{"compound": "aqueous [Ru(C₂H₆O₂)(H₂O)₄]³⁺ ion", "system": "octahedral, doublet, ligand bound by 2 alcohol OH, protonated at coordinated alcohol O ×2; ligand, in any protonation state: ethylene glycol", "method": "ωB97M-V/SMD//B3LYP-D4 with no outer waters", "lowest Wiberg bond order from Ru to the ligand's alcohol OH": 0.36, "highest Wiberg bond order from Ru to the ligand's alcohol OH": 0.41, "lowest Wiberg bond order from Ru to water": 0.35, "highest Wiberg bond order from Ru to water": 0.42}